DFT results

GFN1-xTB (tight binding) run on ruthenium oxide (No. 136), -2.25% biaxial strain in the (001) plane, other dimensions held finished: lowest optical phonon at the zone centre (negative if imaginary) = 152.0 cm⁻¹
HSE06 run on MgIrGa (I4mm), -1% biaxial strain in the (001) plane finished: lowest optical phonon at the zone centre (negative if imaginary) = 178.3 cm⁻¹